ZnCd₅Te₆ [No. 157], +2% equibiaxial strain in (0001), other strain components zero by r²SCAN → energy relative to the unstrained cell 6.973 meV/atom, mean in-plane stress, positive in tension 1.756 GPa
InGaZnO4 [R3m], -1% biaxial strain in the (0001) plane by CHGNet 0.3.0 (machine-learned potential) → energy relative to the unstrained cell 1.644 meV/atom, mean in-plane stress, positive in tension -2.128 GPa
ordered Ga₀.₅Al₀.₅As₀.₅Sb₀.₅ [No. 160], +6.75% [0001]/[11̄00] shear strain by PET-OMat-S+D3(BJ) (machine-learned potential) → energy relative to the unstrained cell 9.799 meV/atom, shear stress 1.768 GPa
rock-salt TiN [No. 225], (110) in-plane biaxial strain of -1% by PET-MAD-S 1.6 (machine-learned potential) → energy relative to the unstrained cell 2.930 meV/atom, mean in-plane stress, positive in tension -5.027 GPa
Sc2HfO5 [Cmc21], -1.2% uniaxial strain along [100] by MACE-MPA-0 (machine-learned potential) → energy relative to the unstrained cell 1.107 meV/atom, uniaxial stress, positive in tension -2.135 GPa
cubic BaZrO₃, -2% uniaxial deformation along [111] by rigid-ion Morse (force field) → energy relative to the unstrained cell 4.034 meV/atom, uniaxial stress, positive in tension -4.352 GPa
cubic Ag2O [Pn-3m], +3.6% shear strain between [001] and [110] by PBE → energy relative to the unstrained cell 0.055 meV/atom, shear stress 0.043 GPa
RbKS3 [Cmc21], +3% uniaxial strain along [001], other dimensions held by PET-OMat-S (machine-learned potential) → energy relative to the unstrained cell 1.386 meV/atom, uniaxial stress, positive in tension 0.456 GPa
NbSeI₂, isolated sheet, -2.4% equibiaxial in-plane strain by PBEsol → energy relative to the unstrained cell 11.48 meV/atom, mean in-plane stress, positive in tension -1.644 N/m
NiFe [No. 123], +2.25% [001]/[110] shear strain by MEAM (force field) → energy relative to the unstrained cell 1.574 meV/atom, shear stress 1.962 GPa
14H-SiC, +0.8% uniaxial deformation along [11̄00] by r²SCAN → energy relative to the unstrained cell 0.977 meV/atom, uniaxial stress, positive in tension 3.946 GPa
Sc₂Fe₁₇C₃ [No. 166], uniaxial strain ∥ [0001]: +2.4%, transverse dimensions constant by PBEsol (remark: doubtful) → energy relative to the unstrained cell 5.842 meV/atom
Fe5Ni3 [C2], -4.5% uniaxial strain along [010] by PET-OMat-S (machine-learned potential) → energy relative to the unstrained cell 9.808 meV/atom, uniaxial stress, positive in tension -5.244 GPa
MoZrSe4 [P-6m2], +2% biaxial strain in the (0001) plane, other dimensions held by rev-vdW-DF2 → energy relative to the unstrained cell 9.540 meV/atom, mean in-plane stress, positive in tension 3.325 GPa
RhIrO₄ [No. 31], +2.25% uniaxial deformation along [100] by MACE-MPA-0 (machine-learned potential) → energy relative to the unstrained cell 5.922 meV/atom, uniaxial stress, positive in tension 7.720 GPa
GeSb₂SeTe₃, isolated sheet, +1.5% equibiaxial in-plane strain by PET-MAD-S 1.6 (machine-learned potential) → energy relative to the unstrained cell 2.582 meV/atom, mean in-plane stress, positive in tension 1.263 N/m
RbCa₄AsO₃ [No. 187], -1.6% uniaxial deformation along [0001] by PBE → energy relative to the unstrained cell 1.030 meV/atom, uniaxial stress, positive in tension -0.730 GPa
ordered Sn₀.₅Ge₀.₂₅Si₀.₂₅O₂ [No. 65], uniaxial strain ∥ [001]: +2.4%, transverse dimensions constant by MACE-MPA-0 (machine-learned potential) → energy relative to the unstrained cell 7.349 meV/atom, uniaxial stress, positive in tension 9.017 GPa
VMoN₂ [No. 194], +1.6% equibiaxial strain in (0001), other strain components zero by MACE-MPA-0 (machine-learned potential) → energy relative to the unstrained cell 11.46 meV/atom, mean in-plane stress, positive in tension 11.67 GPa
ThCr2Si2-type LaPd₂As₂, +4.5% equibiaxial strain in (001), other strain components zero by PET-MAD-S 1.6 (machine-learned potential) → energy relative to the unstrained cell 49.79 meV/atom, mean in-plane stress, positive in tension 8.573 GPa
beta-P₄S₅, +1.5% uniaxial deformation along [001] by PET-OMAD-S+D3(BJ) (machine-learned potential) → energy relative to the unstrained cell 0.426 meV/atom, uniaxial stress, positive in tension 0.390 GPa
IrCu [No. 187], -2.25% uniaxial deformation along [11̄00] by PET-MAD-S 1.6 (machine-learned potential) → energy relative to the unstrained cell 7.136 meV/atom, uniaxial stress, positive in tension -7.847 GPa
BeZnSe2 [P3m1], +4.5% shear strain between [1-100] and [0001] by PBEsol → energy relative to the unstrained cell 3.845 meV/atom, shear stress 1.390 GPa
KZn₂BO₃Cl₂ [No. 155], (0001) in-plane biaxial strain of +1.6% by PBEsol → energy relative to the unstrained cell 3.194 meV/atom
Pb₃Zr₂TiO₉ [No. 6], (001) in-plane biaxial strain of +2% by SevenNet-0+D3(BJ) (machine-learned potential) (remark: doubtful) → energy relative to the unstrained cell 5.916 meV/atom, mean in-plane stress, positive in tension 3.183 GPa
hexagonal CdTe [No. 186], (0001) in-plane biaxial strain of +1.6% by SevenNet-l3i5+D3(BJ) (machine-learned potential) → energy relative to the unstrained cell 3.405 meV/atom, mean in-plane stress, positive in tension 0.963 GPa
Zr2Ni2Ge3Si [Pm], +1.8% shear strain between [100] and [010] by MACE-MPA-0 (machine-learned potential) → energy relative to the unstrained cell 0.685 meV/atom, shear stress 0.770 GPa
HfZrTiN3 [P3m1], -1.5% biaxial strain in the (0001) plane by PET-OMAD-S (machine-learned potential) → energy relative to the unstrained cell 5.854 meV/atom, mean in-plane stress, positive in tension -5.953 GPa
hcp Ag [P63/mmc], -3% biaxial strain in the (0001) plane, other dimensions held by PET-OMat-S (machine-learned potential) → energy relative to the unstrained cell 21.80 meV/atom, mean in-plane stress, positive in tension -7.402 GPa
ferroelectric LiNbO3 [R3c], +2.4% biaxial strain in the (10-10) plane, other dimensions held by PET-OMAD-S (machine-learned potential) → energy relative to the unstrained cell 9.807 meV/atom, mean in-plane stress, positive in tension 5.776 GPa
AgCu [P4/mmm], -1.5% uniaxial strain along [001] by LDA (remark: doubtful: the k-mesh, or the interpolation on it, may be too coarse) → energy relative to the unstrained cell 1.048 meV/atom, uniaxial stress, positive in tension -1.345 GPa
α-Ga2O3 [R-3c], -1.2% uniaxial strain along [0001] by GFN1-xTB (tight binding) → energy relative to the unstrained cell 0.874 meV/atom, uniaxial stress, positive in tension -2.216 GPa